{"compound": "PdAu3Al4", "space_group": "Cc", "method": "r²SCAN", "remark": "doubtful: the cell and its end members may not have kept one structure", "mixing energy relative to AuAl and PdAl in the Pnma structure [meV per atom]": -31.34}
{"compound": "Pd7AuAl8", "space_group": "Cm", "method": "r²SCAN", "remark": "doubtful: the cell and its end members may not have kept one structure", "mixing energy relative to AuAl and PdAl in the Pnma structure [meV per atom]": -7.789}